Simulation summary

The etch step (*Ge)SiHCl2 + H2O(g) → *GeH + SiHCl2(OH)(g) (H2O breaking the last Si-Ge back bond) on Ge(111), with one H on each top Ge atom (1.25 nm² cell) was studied in HSE06-D3(BJ)//r²SCAN+rVV10 (remark: not checked against measurements), where its binding energy of the reactant to the surface (negative if bound) equals -0.19 eV, its energy of the separated products relative to the separated reactants equals -0.29 eV, its final-state energy relative to the separated reactants (products still adsorbed) equals -0.61 eV and its E_des of the gaseous product equals 0.33 eV.
Within RPBE//r²SCAN+rVV10, the reaction Si-H* + SiH2(NHtBu)2 → Si-NHtBu* + SiH3(NHtBu) (ligand's swap with surface hydrogen) on H/Si(100)-(2×1) with one H at each end of every dimer (1.18 nm² surface cell) (remark: not checked against measurements) is found to have an initial-state adsorption energy ΔE_ads (negative if energetically favourable) of 0.38 eV, an energy of the separated products relative to the separated reactants of 0.53 eV, an energy change on going from infinitely separated reactants to surface-bound products, before any desorb of 0.72 eV and an energy of desorption of the volatile reaction product of -0.20 eV.
The reaction O-SbCl2* + H2S → O-SbCl(SH)* + HCl (co-reactant's ligand exchange; following O-H* + SbCl3 → O-SbCl2* + HCl; the grafted Sb is bonded to one O of the surface) on α-cristobalite SiO2(101) surface with a single-silanol density of 4.9 nm⁻² (surface cell area 1.63 nm²) was studied in ωB97M-V//r²SCAN+rVV10 (remark: not checked against measurements), where its binding energy before reaction (negative if bound) equals -0.44 eV, its overall reaction energy, from separated reactants to separated products equals 0.34 eV, its reaction energy at the most stable site found, from separated reactants to separated products equals 0.27 eV, its reaction energy excluding product desorption (separated reactants to adsorbed products) equals 0.22 eV and its desorption energy of the volatile product equals 0.13 eV.
The reaction Al-N-H* + BCl3 → Al-N-BCl2* + HCl (next cycle's ligand exchange; following N-H* + AlMe3 → N-AlMe2* + CH4 and then N-AlMe2* + NH3 → N-AlMe(NH2)* + CH4 and then N-AlMe(NH2)* + NH3 → N-Al(NH2)2* + CH4; the grafted Al is bonded to one N and two NH2 of the surface) on NH2/NH-terminated β-Si3N4(0001) (6.0 and 6.0 nm⁻², respectively) (1.50 nm² surface cell) was studied in HSE06-D3(BJ)//r²SCAN+rVV10 (remark: not checked against measurements), where its initial-state adsorption energy ΔE_ads (negative if energetically favourable) equals -2.24 eV, its energy of the separated products relative to the separated reactants equals -0.91 eV, its reaction energy from separated reactants to separated products at the most favorable site found equals -1.01 eV, its energy change on going from infinitely separated reactants to surface-bound products, before any desorb equals -1.48 eV and its energy of desorption of the volatile reaction product equals 0.57 eV.
Within ωB97M-V//r²SCAN+rVV10, the reaction O-H* + ZrCp(NMe2)3 → O-Zr(C5H5)(NMe2)2* + HNMe2 (first ligand exchange) on hydroxylated Al2O3(0001) (α phase) with 5.1 terminal OH and 5.1 bridging OH per square nanometre (surface cell area 1.37 nm²) (remark: not checked against measurements) is found to have a binding energy before reaction (negative if bound) of -1.83 eV and a reaction energy at the most stable site found, from separated reactants to separated products of -1.90 eV.
Within rev-vdW-DF2//r²SCAN+rVV10, the etch step (*Ge)2(*GeH)Si(OH) + H2O(g) → (*Ge)2Si(OH)2 + *GeH2 (H2O breaking the Si-Ge dimer bond) on Si0.5Ge0.5(100) fully covered by OH–Si–Ge–H dimers, with the adsorbates on alternating sides of the row (Si site, starting coordination 1 O (1.66 Å) + 3 Ge (2.39, 2.39, 2.46 Å), rupture of the 2.46 Å bond, lateral cell area 1.22 nm²) (remark: not checked against measurements; one random arrangement of the alloy) is found to have a binding energy of the reactant to the surface (negative if bound) of -0.58 eV, an E_rxn (product minus isolated reactants) of -0.82 eV and a reaction energy from separated reactants to product at the most favorable site found of -0.92 eV.